HfZrV10 (C2/m) was studied in PBEsol, where its energy of formation equals 0.13 eV/atom.
Within PET-OMat-S (machine-learned potential), AgAl5 (Pmmm) is found to have a lowest optical phonon at the zone centre (negative if imaginary) of 73.35 cm⁻¹.
Ba₃Sn₂S₇ (I4/mmm) was studied in vdW-DF-cx (remark: doubtful: it includes the strain energy of another functional's geometry), where its energy of formation equals -1.40 eV/atom.
GaAlN₂ (Cm) (uniaxial [100] strain of +0.75%) was studied in DD-r²SCANH, where its computed band gap equals 4.99 eV.
Within r²SCAN+rVV10, Zr₂MnVPt₄ (Cmmm) is found to have a net moment of 0.83 μB/atom.
Mg₂Zn₂Se₃Te (Cm) was studied in PBEsol (remark: doubtful), where its hole mass (harmonic mean over directions) equals 0.272 m_e.
Within r2SCAN, lanthanum yttriate (P2₁/m) is found to have an energy of formation of -3.69 eV/atom.
Within HSE06, Ag2AsGaO4 (P-3m1) is found to have a computed smallest direct gap of 2.390 eV, a hole mass (harmonic mean over directions) of 2.305 m_e, a shear modulus (Hill average) of 35.98 GPa, a Young's modulus (Hill average) of 99.04 GPa, an elastic constant C11 of 185.4 GPa and an elastic constant C12 of 80.18 GPa.